orthorhombic Sn$_{2}$Si$_{3}$CGe$_{4}$ in Imm2, orthorhombic, under biaxial strain of -1% in the (001) plane by r2SCAN => D(E) averaged from about 0.2 eV below to about 0.2 eV above E$_{F}$ 0.094 states/eV per atom, strain energy 2.152 meV atom⁻¹, ⟨σ$_{∥}$⟩ (tension positive) -1.545 GPa
cubic CsBr in F$\bar{4}$3m, cubic by MACE-MPA-0+D3(BJ) (machine-learned potential) => relative energy (rocksalt phase = 0) 160.2 meV atom⁻¹